| Compound | Space group | Theory | Mean Co–neighbor distance (7 nearest neighbors) [Å] | Mean Mn–neighbor distance (7 nearest neighbors) [Å] |
|---|---|---|---|---|
| MnCo3B4 | Pm | PBEsol | 2.101 | 2.123 |